Calculated properties

With SevenNet-l3i5 (machine-learned potential), we obtain for a neutral vacant Ta site (Vac(Ta)) in Pt₂FeTa (P4/mmm) (32-atom host supercell, chemical potentials taken from the elemental phases) a defect formation energy of 1.7 eV.
With GGA-PBEsol, we obtain for the (101) BiSr₂F₂ surface (I4/mmm) (15.5 Å slab) a density of states within about 0.2 eV of the Fermi level of 0.105 states/eV per atom.
With HSEsol+SOC, we obtain for the (11-20) BaSiF₆ surface (R-3m) (3.6 Å slab) (remark: doubtful: it includes the strain energy of another functional's geometry) a surface energy of 0.3 J/m².
With LDA, we obtain for Bi incorporated on the Te sublattice (Bi(Te)) in SnHfS₂Te₂ (Imma) (1-in-8 replacement) (remark: doubtful: it includes the strain energy of another functional's geometry) a substitution energy of 1.1 eV.